When Ra₂SrRhO₆ (space group Fm3̄m, No. 225) is calculated with r²SCAN, the magnetic moment is 0.00 μB per atom. When La₈InBi₅ (space group I4̄, No. 82) is calculated with r2SCAN+rVV10, the magnetic moment is 0.26 μB per atom.